migration of Mg along a Σ3 [1$\bar{1}$0](112) symmetric tilt grain boundary in fcc-Cu by RPBE (remark: the same calculation in r2SCAN missed its lab check) => activation energy including any defect formation (along [1-10]) 0.97 eV, activation energy including any defect formation (along [11-1]) 1.39 eV, activation energy in the easiest direction minus the bulk's -0.57 eV, activation energy in the easiest direction minus the bulk's, plus the segregation energy -0.85 eV
migration of Mg along a Σ3 [1$\bar{1}$0](112) symmetric tilt grain boundary in fcc-Rh by RPBE (remark: the same calculation in r2SCAN missed its lab check) => activation energy including any defect formation (along [1-10]) 2.32 eV, activation energy including any defect formation (along [11-1]) 2.42 eV, activation energy in the easiest direction minus the bulk's -0.99 eV, activation energy in the easiest direction minus the bulk's, plus the segregation energy -1.19 eV